| crystal | space group | case | method | remark | result |
|---|---|---|---|---|---|
| BaRu2Ge2 | Fddd | (010) slab, 7.9 Å thick film | r2SCAN+SOC | - | theoretical bandgap 0.00 eV |
| Ti2Sn | I4/mmm | - | N12 | - | DOS near EF (about ±0.4 eV) 1.082 states/eV per atom |
| Sc4InSnC2 | P-6m2 | - | DFT-LDA | - | DOS near EF (about ±0.4 eV) 0.494 states/eV per atom |
| MgRh2Si | Fm-3m | (110) slab, 6.3 Å thick film | DFT-LDA | - | DOS near EF (about ±0.2 eV) 0.502 states/eV per atom |
| PtSeTe | P-3m1 | - | r2SCAN meta-GGA | - | DOS near EF (about ±0.4 eV) 0.329 states/eV per atom |
| Pt3Ni5 | R3m | - | MEAM (force field) | - | lowest zone-center optical phonon frequency (negative if imaginary) 39.34 cm⁻¹ |
| 9R-barium ruthenium trioxide | - | O-site S (S_{O}) (site 2 of 2), 1 out of 18 | r2SCAN meta-GGA | - | a-axis length 5.797 Å; unit-cell parameter c 21.80 Å; average nearest-neighbor distance at the 2-coordinate dopant site 2.319 Å; relative change in volume per atom 3.222 % |
| Ti2PdCu2 | P4/nmm | neutral vacant Ti site (Va_{Ti}) (10-fold site), 40-atom supercell, referenced to the pure elements | DFT (PBEsol) | doubtful | defect formation energy 2.73 eV |
| Pt2ZnSi2 | C2/m | (110) slab, 16.5 Å thick film | DFT (PBEsol) | - | work function Φ 4.88 eV |
| Li2CuAs | P-3m1 | neutral vacant Li site (Va_{Li}) (site 2 of 2), supercell size: 32 atoms | HSE06 hybrid DFT | - | DOS near EF (about ±0.4 eV) 0.079 states/eV per atom |
| LiCuGa2Se4 | I-42m | - | HSE06 hybrid DFT | - | theoretical widest gap in the density of states around EF 1.602 eV; theoretical electronic gap between occupied and empty levels 1.602 eV |
| TiW2 | I4/mmm | neutral O interstitial, 27-atom cell, W-rich | mBEEF | doubtful: it includes the strain energy of another functional's geometry | defect formation energy -1.74 eV |
| ScNbCo2Sb2 | Pmn21 | (010) surface, 8.4 Å film | GW (G₀W₀@r2SCAN) | doubtful: the gap is so narrow that the bands may be crossed or inverted | theoretical bandgap 0.13 eV |
| Y2ZnAl | P4/mmm | (110) slab, 7.5 Å thick film | r2SCAN meta-GGA | - | surface energy 1.18 J m⁻² |
| Sc4GeCBi | P2_1/m | neutral vacant C site (Va_{C}), 28-atom supercell, referenced to the pure elements | rev-vdW-DF2 | doubtful: it includes the strain energy of another functional's geometry | defect formation energy 2.29 eV |
| cryolite-type sodium hexafluoronickelate(III) | - | F-site Cl (Cl_{F}) (site 2 of 3), 1 out of 24 | DFT (PBEsol) | - | substitutional energy 2.13 eV |